Calculated properties

| Crystal | Space group | Case | Method | Result |
|---|---|---|---|---|
| ordered InP₀.₅As₀.₅(112̄0) slab | P3m1 | 8.4 Å film | DFT (PBEsol) | mean nearest-neighbor separation 2.540 Å; slab thickness d between the centres of the outermost atoms 7.003 Å; smallest interatomic separation 2.494 Å |
| Hf3TiC4 | R-3m | (11-20) surface, 4.8 Å film | DFT (LDA) | mean nearest-neighbor separation 2.180 Å; slab thickness d between the centres of the outermost atoms 3.140 Å; smallest interatomic separation 2.103 Å |
| P₃Re(001) slab | Pnma | 7.8 Å film | DFT (PBE) | mean nearest-neighbor separation 2.298 Å; slab thickness d between the centres of the outermost atoms 6.406 Å; smallest interatomic separation 2.159 Å |
| Na₃O₄V(100) slab | I4̄2m | 7.5 Å film | DFT (PBEsol) | mean nearest-neighbor separation 1.887 Å; slab thickness d between the centres of the outermost atoms 6.974 Å; smallest interatomic separation 1.689 Å |
| ordered PbS₀.₅Se₀.₅(112̄0) slab | R3̄m | 8.6 Å film | DFT (PBE) | mean nearest-neighbor separation 2.792 Å; slab thickness d between the centres of the outermost atoms 6.491 Å; smallest interatomic separation 2.752 Å |
| Al₂GaP₃(112̄0) slab | P3m1 | 9.7 Å film | DFT (PBEsol) | mean nearest-neighbor separation 2.340 Å; slab thickness d between the centres of the outermost atoms 8.111 Å; smallest interatomic separation 2.313 Å |
| CaF₂ | - | (111) thin film, about 13 Å thick, with Cl for the outermost F | DFT (PBE) | mean nearest-neighbor separation 2.445 Å; distance between the outermost atomic planes 12.66 Å; shortest interatomic distance between a substituted site and the remainder of the film 2.717 Å |
| Sn3Bi2 | P-3m1 | (0001) surface, 14.0 Å film | DFT (PBE) | mean nearest-neighbor separation 3.139 Å; slab thickness d between the centres of the outermost atoms 10.21 Å; smallest interatomic separation 3.089 Å |
| fluorite-type Al₂Cu(110) slab | Fm3̄m | 10.1 Å film | DFT (PBEsol) | mean nearest-neighbor separation 2.474 Å; slab thickness d between the centres of the outermost atoms 8.100 Å; smallest interatomic separation 2.466 Å |
| hcp Cd(0001) slab | P6₃/mmc | 11.3 Å film | DFT (PBEsol) | mean nearest-neighbor separation 2.939 Å; slab thickness d between the centres of the outermost atoms 8.315 Å; smallest interatomic separation 2.939 Å |
| In(101̄1) slab | R3̄m | 11.5 Å film | DFT (PBE) | mean nearest-neighbor separation 3.263 Å; slab thickness d between the centres of the outermost atoms 8.350 Å; smallest interatomic separation 3.263 Å |
| Heusler Ag₂LiSn(110) slab | - | 9.3 Å film | DFT (PBEsol) | mean nearest-neighbor separation 2.776 Å; slab thickness d between the centres of the outermost atoms 7.731 Å; smallest interatomic separation 2.757 Å |
| pyrite-type IrO₂(001) slab | - | 4.9 Å film | DFT (PBEsol) | mean nearest-neighbor separation 1.904 Å; slab thickness d between the centres of the outermost atoms 3.873 Å; smallest interatomic separation 1.869 Å |
| NbTe₄(110) slab | P4/mcc | 18.7 Å film | DFT (PBE) | mean nearest-neighbor separation 2.873 Å; slab thickness d between the centres of the outermost atoms 18.13 Å; smallest interatomic separation 2.765 Å |
| AsGa₃P₂(112̄0) slab | P3m1 | 7.9 Å film | DFT (PBE) | mean nearest-neighbor separation 2.377 Å; slab thickness d between the centres of the outermost atoms 6.670 Å; smallest interatomic separation 2.344 Å |
| LiNbO3-type LiO₃Ta(112̄0) slab | - | 5.1 Å film | DFT (PBEsol) | mean nearest-neighbor separation 1.865 Å; slab thickness d between the centres of the outermost atoms 4.775 Å; smallest interatomic separation 1.809 Å |
| ordered In₀.₅Ga₀.₅As(100) slab | Pmn2₁ | 8.3 Å film | DFT (PBEsol) | mean nearest-neighbor separation 2.488 Å; slab thickness d between the centres of the outermost atoms 6.936 Å; smallest interatomic separation 2.431 Å |
| ordered AlP₀.₅As₀.₅(112̄0) slab | P3m1 | 7.9 Å film | DFT (PBE) | mean nearest-neighbor separation 2.374 Å; slab thickness d between the centres of the outermost atoms 6.576 Å; smallest interatomic separation 2.322 Å |
| gamma′-AlCu₃(100) slab | - | 4.2 Å film | DFT (r2SCAN) | mean nearest-neighbor separation 2.550 Å; slab thickness d between the centres of the outermost atoms 2.161 Å; smallest interatomic separation 2.545 Å |
| AlNZr₂ MAX phase(101̄0) slab | - | 5.6 Å film | DFT (PBEsol) | mean nearest-neighbor separation 2.327 Å; slab thickness d between the centres of the outermost atoms 5.511 Å; smallest interatomic separation 2.157 Å |
| PtAs2 | P-3m1 | (11-20) surface, 5.4 Å film | DFT (PBE) | mean nearest-neighbor separation 2.450 Å; slab thickness d between the centres of the outermost atoms 3.438 Å; smallest interatomic separation 2.447 Å |
| AlGa₃N₆Sc₂(101̄0) slab | P31m | 14.8 Å film | DFT (PBEsol) | mean nearest-neighbor separation 1.929 Å; slab thickness d between the centres of the outermost atoms 13.43 Å; smallest interatomic separation 1.858 Å |
| AuBe(001) slab | P2₁3 | 9.3 Å film | DFT (PBEsol) | mean nearest-neighbor separation 2.390 Å; slab thickness d between the centres of the outermost atoms 7.676 Å; smallest interatomic separation 2.331 Å |
| Cs₂NiO₂(110) slab | I4/mmm | 9.2 Å film | DFT (PBEsol) | mean nearest-neighbor separation 2.204 Å; slab thickness d between the centres of the outermost atoms 6.120 Å; smallest interatomic separation 1.684 Å |
| Bi₂MgNi₂Ti(112̄0) slab | R3m | 6.4 Å film | DFT (PBEsol) | mean nearest-neighbor separation 2.516 Å; slab thickness d between the centres of the outermost atoms 4.930 Å; smallest interatomic separation 2.343 Å |
| AgCd | - | (11-20) film, about 8 Å thick, with Cu for the outermost Ag | DFT (PBEsol) | mean nearest-neighbor separation 2.686 Å; distance between the outermost atomic planes 6.004 Å; shortest interatomic distance between a substituted site and the remainder of the film 2.552 Å |
| alpha-PbO2-type O₂Ti(100) slab | - | 6.9 Å film | DFT (PBE) | mean nearest-neighbor separation 1.847 Å; slab thickness d between the centres of the outermost atoms 6.640 Å; smallest interatomic separation 1.781 Å |
| MoSSe | P3m1 | 2D sheet, 2 layers | PBE+D3(BJ) | mean nearest-neighbor separation 2.446 Å; distance between the outermost atomic planes 9.538 Å; average layer-to-layer distance 6.352 Å |
| AsLi₃(110) slab | Fm3̄m | 10.8 Å film | DFT (PBE) | mean nearest-neighbor separation 2.571 Å; slab thickness d between the centres of the outermost atoms 8.961 Å; smallest interatomic separation 2.498 Å |
| α-V2O5 | Pmmn | (010) surface, 11.6 Å film | DFT (PBEsol) | mean nearest-neighbor separation 1.692 Å; slab thickness d between the centres of the outermost atoms 10.12 Å; smallest interatomic separation 1.583 Å |
| ordered PdGe₀.₅Si₀.₅(010) slab | Pmc2₁ | 18.5 Å film | DFT (PBEsol) | mean nearest-neighbor separation 2.442 Å; slab thickness d between the centres of the outermost atoms 17.21 Å; smallest interatomic separation 2.360 Å |
| orthorhombic tridymite (O₂Si) | C222₁ | (110) surface plane, 13.1 Å film | DFT (PBEsol) | mean nearest-neighbor separation 1.605 Å; slab thickness d between the centres of the outermost atoms 10.79 Å; smallest interatomic separation 1.544 Å |